At the r²SCAN+rVV10 level, the (101) ordered CuIn0.5Al0.5Te2 surface (space group I-4, #82) (terminated by Te over Al, from the bulk band edges) shows an IP of 5.0 eV.